Calculated properties

Crystal	Symmetry	Case	Theory	Result
InZn8Y2Na	Pmm2	-	DFT-PBE	lattice parameter a 4.489 angstrom; cell parameter along the b axis 6.686 angstrom; cell length c 7.771 angstrom; D_calc 5.971 g/cm^3; average nearest-neighbour interatomic distance 2.741 angstrom; minimum distance from Zn to its nearest neighbors 2.578 angstrom
NiCoFe14	Cmmm	biaxial ε∥ = -1%, (001) plane	DFT-PBEsol	lattice parameter a 5.537 angstrom; cell parameter along the b axis 7.845 angstrom; cell length c 7.963 angstrom; D_calc 8.637 g/cm^3; average nearest-neighbour interatomic distance 2.400 angstrom; minimum distance from Co to its nearest neighbors 2.400 angstrom